Li2 Se3 Si1 in Imm2
functional: DFT (PBEsol)
mean electron mass: 0.39 electron masses

Ba3CaSe4 in Cmmm
functional: DD-RSH-CAM+SOC
calculated band gap: 3.16 eV

Ag2 Al1 Ga1 Te6 Zn2 in P1, at a pressure of 1.5 GPa
functional: PET-MAD-S 1.6 (machine-learned potential)
lowest optical phonon at the zone centre (negative if imaginary): 31.18 cm⁻¹

O1 S1 Zr2 in P6<sub>3</sub>/mmc
functional: DFT (PBEsol)
bulk modulus: 184 GPa

Cd1 I4 Li2 in P-42m, under biaxial strain of +1.2% in the (001) plane
functional: r2SCAN+D3(BJ)-ATM
energy relative to the unstrained cell: 0.347 meV/atom
mean in-plane stress, positive in tension: 0.126 GPa

Ga3N2P in P31m
functional: r2SCANh
calculated band gap: 1.10 eV

Cd1 Co1 Mg2 Zn2 in C2/m
functional: r2SCAN+SOC
density of states within about 0.2 eV of the Fermi level: 0.335 states/eV per atom
largest spin moment on one atom: 1.544 μB
largest orbital moment on one atom, in size: 0.082 μB

Li2BaO2 in P-3m1
functional: BEEF-vdW
elastic constant C11: 72.81 GPa
elastic constant C12: 47.29 GPa
elastic constant C13: 42.55 GPa
elastic constant C33: 154.7 GPa
elastic constant C44: 32.43 GPa